Computed values

| formula | case | theory | remark | internal H-H bond length of the adsorbate [Å] |
|---|---|---|---|---|
| H<sub>2</sub> on the Al/Co-terminated (110) surface of CoAl at an initial CH<sub>3</sub> coverage of 7.7 nm⁻² | A = 0.91 nm² | rev-vdW-DF2 | it may split as it lands | 0.75 |
| H<sub>2</sub> adsorbed on the Ir(211) surface precovered with 9.1 × 10^14 O atoms/cm² | A = 1.09 nm² | rev-vdW-DF2 | a pose with a barely broken bond is lower; an adsorbed state may be short-lived; the layer has a lower arrangement that the search missed; the search may have missed a lower arrangement of the layer | 0.75 |